Calculated properties

r2SCAN+rVV10 predicts that the reaction Si-O + H2O → Si-OH + H-O of one molecule with one Si-O bond in HfSiO4 glass (mean over 3 typical bonds) (remark: barely checked against measurements; a learned potential made the glass; probably about 0.2 eV too low, to judge by coupled cluster on molecules; the search is unsure in glasses with a metal; at some sites the attacked bond doesn't fully break) has a transition-state energy (relative to the free gas and the empty glass) of 1.31 eV.
rev-vdW-DF2//r2SCAN+rVV10 gives the reaction MoCl5 → MoCl5* (between the inhibitors) at a full inhibitor layer of butanethiol (bound by BuSH → C4H9S* + ½ H2; 5.9 per nm²), less one molecule per cell, on bare Mo(110) surface (1.54 nm² cell) (remark: not checked against measurements; the inhibitors move aside, over an unknown barrier; the top may be a constrained point on the way into the layer) a transition-state energy (relative to the separated reactants) of -1.02 eV.
rev-vdW-DF2//r2SCAN+rVV10 predicts that the reaction HfI4 → HfI3* + I* at a full inhibitor layer of acetic acid (bound by AcOH → C2H3O2* + ½ H2; 6.7 per nm²), less one molecule per cell, on bare Cu(111) (1.48 nm² cell) (remark: not checked against measurements; from a constrained structure, not a true saddle; the inhibitors move aside, over an unknown barrier; the top may be a constrained point on the way into the layer) has a transition-state energy (relative to the separated reactants) of 0.23 eV and a shift of the transition-state energy by the inhibitor (inhibited less uninhibited surface, each at its best site) of 2.20 eV.
HSE06-D3(BJ)//r2SCAN+rVV10 gives the reaction [C6H6N]* + MoO2Cl2 → Cl* + [C6H6N]MoO2Cl at a full inhibitor layer of aniline (bound by aniline + OH* → C6H6N* + H2O; 4.3 per nm²) on OH-terminated amorphous InGaZnO4 (6.9 OH nm⁻²) (1.16 nm² cell) (remark: not checked against measurements; from a constrained structure, not a true saddle; one patch of a glass that a learned potential made; the slab has a lower form) a transition-state energy (relative to the separated reactants) of 0.08 eV and an activation barrier (from the adsorbed state) of 0.81 eV.
rev-vdW-DF2//r2SCAN+rVV10 predicts that the reaction Ru(dmpd)2 → C14H21Ru* + H* (by C-H scission; Ru(dmpd)2 = bis(2,4-dimethylpentadienyl)ruthenium) at a full inhibitor layer of acetic acid (bound by AcOH → C2H3O2* + ½ H2; 7.6 per nm²) on bare Ru(0001) surface (1.57 nm² cell) (remark: not checked against measurements; from a constrained structure, not a true saddle; the inhibitors move aside, over an unknown barrier) has a transition-state energy (relative to the separated reactants) of 4.35 eV, an activation barrier (from the adsorbed state) of 4.79 eV and a shift of the transition-state energy by the inhibitor (inhibited less uninhibited surface, each at its best site) of 7.30 eV.
PBE0-D3(BJ) on r2SCAN+rVV10 geometries predicts that the reaction Si-O + NH3 → Si-NH2 + H-O of one molecule with one Si-O bond in FSG (SiOF) with 7 at.% F (modeled as Si36F8O68) (at one 1.61 Å bond picked for a low transition state, with the attacked Si bonded to 1 F and 3 O, and the leaving O to 2 Si at an angle of 135° to the bond) (remark: barely checked against measurements; the glass is a bond-switching model; probably about 0.2 eV too low, to judge by coupled cluster on molecules) has a transition-state energy (relative to the free gas and the empty glass) of 0.71 eV.
rev-vdW-DF2//r2SCAN+rVV10 predicts that the reaction O-H* + MoO2Cl2 → O-MoO2Cl* + HCl at a full inhibitor layer of 2,2,6,6-tetramethyl-3,5-heptanedione (enol) (bound by Hthd + OH* → C11H19O2* + H2O; 1.4 per nm²), less one molecule per cell, on amorphous SiO2 with 4.1 OH per nm² (1.45 nm² cell) (remark: not checked against measurements; one patch of a glass that a learned potential made; the slab has a lower form) has a transition-state energy (relative to the separated reactants) of -0.21 eV, an activation barrier (from the adsorbed state) of 0.57 eV, a reaction energy (from the separated reactants to the adsorbed products) of -0.61 eV and a reaction energy (from the separated reactants to the separated products) of -0.21 eV.
r2SCAN+rVV10 gives the reaction [C5H7O2]* + Ru(tmm)(CO)3 → [C5H7O2]Ru(tmm)(CO)2* + CO (Ru(tmm)(CO)3 = tricarbonyl(trimethylenemethane)ruthenium) at a full inhibitor layer of acetylacetone (enol) (bound by Hacac + OH* → C5H7O2* + H2O; 2.0 per nm²), less one molecule per cell, on OH-terminated amorphous TiO2 (4.1 OH nm⁻²) (1.46 nm² cell) (remark: not checked against measurements; an unconfirmed saddle; one patch of a glass that a learned potential made) a transition-state energy (relative to the separated reactants) of 1.30 eV and an activation barrier (from the adsorbed state) of 2.09 eV.
r2SCAN+rVV10 predicts that the reaction HfCl4 → HfCl3* + Cl* at a full inhibitor layer of C6H6 (bound by C6H6 → C6H5* + ½ H2; 2.7 per nm²), less one molecule per cell, on bare W(110) surface (1.48 nm² cell) (remark: not checked against measurements; from a constrained structure, not a true saddle) has a transition-state energy (relative to the separated reactants) of -2.83 eV and a shift of the transition-state energy by the inhibitor (inhibited less uninhibited surface, each at its best site) of 0.19 eV.
rev-vdW-DF2//r2SCAN+rVV10 predicts that the reaction Hf(NMe2)4 → Hf(NMe2)3* + NMe2* (Hf(NMe2)4 = tetrakis(dimethylamido)hafnium) at a full inhibitor layer of butanethiol (bound by BuSH → C4H9S* + ½ H2; 5.4 per nm²) on bare Pt(111) surface (1.67 nm² cell) (remark: not checked against measurements; a surface atom is drawn up, over an unknown barrier; from a constrained structure, not a true saddle) has a transition-state energy (relative to the separated reactants) of 3.22 eV, an activation barrier (from the adsorbed state) of 3.74 eV and a shift of the transition-state energy by the inhibitor (inhibited less uninhibited surface, each at its best site) of 5.78 eV.
r2SCAN+rVV10 gives the reaction O-[C3H9Si]* + MoO2Cl2 → O-MoO2Cl* + [C3H9Si]Cl at a full inhibitor layer of (dimethylamino)trimethylsilane (bound by SiMe3(NMe2) + H* → SiC3H9* + C2H7N; 3.0 per nm²) on hydroxylated ZrO2(-111) in the monoclinic phase, with 4.5 bridging OH/nm² (1.33 nm² cell) (remark: not checked against measurements; the top may be a constrained point on the way into the layer) a transition-state energy (relative to the separated reactants) of 0.61 eV.
r2SCAN+rVV10 predicts that the reaction O-[C3H9Si]* + Hf(NMe2)4 → O-Hf(NMe2)3* + [C3H9Si]NMe2 (Hf(NMe2)4 = tetrakis(dimethylamido)hafnium) at a full inhibitor layer of (dimethylamino)trimethylsilane (bound by SiMe3(NMe2) + H* → SiC3H9* + C2H7N; 2.7 per nm²) on OH-terminated amorphous Al2O3 (7.2 OH nm⁻²) (1.11 nm² cell) (remark: not checked against measurements; from a constrained structure, not a true saddle; one patch of a glass that a learned potential made; the slab has a lower form; the true top may be higher) has a transition-state energy (relative to the separated reactants) of 1.43 eV and an activation barrier (from the adsorbed state) of 2.22 eV.
r2SCAN on r2SCAN+rVV10 geometries predicts that the reaction Si-N + HF → Si-F + H-N of one molecule with one Si-N bond in hydrogenated amorphous silicon nitride (SiN:H) with 20% H (modelled as Si44N62H26) (at one 1.8 Å bond picked as typical, with the attacked Si bonded to 4 N, and the leaving N to 3 Si at angles of 113° and 140° to the bond) (remark: barely checked against measurements; the glass is a bond-switching model; probably about 0.2 eV too low, to judge by coupled cluster on molecules; the attacked bond doesn't fully break; a higher saddle may lie on the way) has a transition-state energy (relative to the free gas and the empty glass) of 1.13 eV and an activation barrier (from the molecule's lowest state beside the bond) of 1.22 eV.
HSE06-D3(BJ)//r2SCAN+rVV10 with a ωB97M-V cluster correction gives the etch step (*N)3Si(NH2) + HF(g) + HF(g) → (*N)2SiF(NH2) + *NH + HF(g) (HF breaking the Si-N back bond, with a second HF as the proton's relay) on β-Si3N4(10-10) with 4.5 × 10¹⁴ NH2/cm² and 4.5 × 10¹⁴ NH/cm² (1.32 nm² cell) (remark: r2SCAN+rVV10 missed its lab check on barriers; a higher saddle may lie on the way; a lower path may exist; the saddle covers only a later part of the step) a transition-state energy (relative to the separated reactants) of 0.26 eV.
r2SCAN+rVV10 gives the reaction O-H* + MoO2Cl2 → O-MoO2Cl* + HCl at a full inhibitor layer of butanethiol (bound by BuSH + OH* → C4H9S* + H2O; 4.1 per nm²), less one molecule per cell, on amorphous MoO3 with 4.1 OH per nm² (a model of molybdenum's native oxide) (1.46 nm² cell) (remark: not checked against measurements; one patch of a glass that a learned potential made) a transition-state energy (relative to the separated reactants) of -0.16 eV, an activation barrier (from the adsorbed state) of 0.85 eV, a shift of the transition-state energy by the inhibitor (inhibited less uninhibited surface, each at its best site) of -0.18 eV, a reaction energy (from the separated reactants to the adsorbed products) of -0.16 eV and a reaction energy (from the separated reactants to the separated products) of 0.16 eV.
ωB97M-V//r2SCAN+rVV10 predicts that the reaction Hf(NMe2)4 → HfC8H24N4(H)* (in which the surface's O-H bond parts, with what it took from the surface in brackets; Hf(NMe2)4 = tetrakis(dimethylamido)hafnium) at a full inhibitor layer of (dimethylamino)trimethylsilane (bound by SiMe3(NMe2) + H* → SiC3H9* + C2H7N; 2.5 per nm²) on amorphous HfO2 with 6.7 OH per nm² (1.19 nm² cell) (remark: not checked against measurements; one patch of a glass that a learned potential made) has a transition-state energy (relative to the separated reactants) of -0.60 eV, an activation barrier (from the adsorbed state) of 0.50 eV and a shift of the transition-state energy by the inhibitor (inhibited less uninhibited surface, each at its best site) of 2.04 eV.
r2SCAN+rVV10 gives the reaction Si-CH3 + HF → Si-F + CH4 of one molecule with one Si-CH3 bond in hydrogenated amorphous silicon carbide (SiC:H) with 42% H (modelled as Si40C44H60) (at one 1.88 Å bond picked as typical, with the attacked Si bonded to 1 H and 3 C, and the leaving C to 3 H and 1 Si at angles of 109°, 111° and 115° to the bond) (remark: barely checked against measurements; the glass is a bond-switching model; probably about 0.2 eV too low, to judge by coupled cluster on molecules) a transition-state energy (relative to the free gas and the empty glass) of 1.46 eV and an activation barrier (from the molecule's lowest state beside the bond) of 1.34 eV.
r2SCAN+rVV10 predicts that the reaction Si-H + H2S → Si-SH + H2 of one molecule with one Si-H bond in amorphous Si36N22C28H54 (SiCN:H, [H] = 39 at.%) (at one 1.5 Å bond picked for a low transition state, with the attacked Si bonded to 2 H, 1 N and 1 C, and the leaving H to 1 Si) (remark: barely checked against measurements; the glass is a bond-switching model; probably about 0.2 eV too low, to judge by coupled cluster on molecules) has a transition-state energy (relative to the free gas and the empty glass) of 1.33 eV and an activation barrier (from the molecule's lowest state beside the bond) of 1.77 eV.
r2SCAN+rVV10 gives the reaction Ru(EtCp)2 → C14H17Ru* + H* (by C-H scission; Ru(EtCp)2 = bis(ethylcyclopentadienyl)ruthenium) at a full inhibitor layer of aniline (bound by aniline + OH* → C6H6N* + H2O; 4.2 per nm²) on Cu2O(100) with 5.6×10¹⁴ cm⁻² bridging OH (copper native oxide model) (1.43 nm² cell) (remark: not checked against measurements; a surface atom is drawn up, over an unknown barrier; from a constrained structure, not a true saddle) a transition-state energy (relative to the separated reactants) of 2.95 eV, an activation barrier (from the adsorbed state) of 3.65 eV and a shift of the transition-state energy by the inhibitor (inhibited less uninhibited surface, each at its best site) of 2.44 eV.
HSE06-D3(BJ)//r2SCAN+rVV10 gives the reaction O-H* + HfCl4 → O-HfCl3* + HCl at a full inhibitor layer of (dimethylamino)trimethylsilane (bound by SiMe3(NMe2) + H* → SiC3H9* + C2H7N; 3.9 per nm²) on OH-terminated amorphous Ta2O5 (4.7 OH nm⁻²) (1.27 nm² cell) (remark: not checked against measurements; a higher saddle may lie on the way; an unconfirmed saddle; one patch of a glass that a learned potential made; the slab has a lower form) a transition-state energy (relative to the separated reactants) of 2.44 eV, an activation barrier (from the adsorbed state) of 3.01 eV and a shift of the transition-state energy by the inhibitor (inhibited less uninhibited surface, each at its best site) of 4.00 eV.
PBE0-D3(BJ) on r2SCAN+rVV10 geometries predicts that the reaction Si-N + H2 → Si-H + H-N of one molecule with one Si-N bond in non-crystalline SiBCN with 8 atom % H (represented by Si28B24N54C8H10) (mean over 3 typical bonds) (remark: barely checked against measurements; the glass is a bond-switching model; this glass's gap and easiest reactions may be those of defects; probably about 0.2 eV too low, to judge by coupled cluster on molecules; many such bonds gave no path; at some sites the attacked bond doesn't fully break) has a transition-state energy (relative to the free gas and the empty glass) of 2.47 eV and an activation barrier (from the molecule's lowest state beside the bond) of 2.36 eV.
rev-vdW-DF2//r2SCAN+rVV10 predicts that the reaction [C4H9S]* + MoCp2H2 → H* + [C4H9S]MoH(C5H5)2 (MoCp2H2 = bis(cyclopentadienyl)dihydridomolybdenum) at a full inhibitor layer of butanethiol (bound by BuSH → C4H9S* + ½ H2; 5.6 per nm²), less one molecule per cell, on clean TiN(100) (1.78 nm² cell) (remark: not checked against measurements; a higher saddle may lie on the way; from a constrained structure, not a true saddle; the reference layer relaxed to a lower form) has a transition-state energy (relative to the separated reactants) of 2.41 eV and an activation barrier (from the adsorbed state) of 2.86 eV.